Computed values

Al(CH3CH(CH2)CH3)(iPr-amd) adsorbed on Al/Co-terminated CoAl(110) (iPr-amd: N,N'-diisopropylacetamidinate) was studied in rev-vdW-DF2, where its minimum adsorbate–surface Al–Co distance equals 2.35 Å, its shortest adsorbate-surface Al-Al bond length equals 2.90 Å, its minimum adsorbate–surface N–Al distance equals 2.20 Å, its max. Al-C bond length (adsorbate) equals 2.46 Å, its longest C–C bond in the adsorbed species equals 1.53 Å and its length of the C–H bond in the adsorbed state equals 1.15 Å.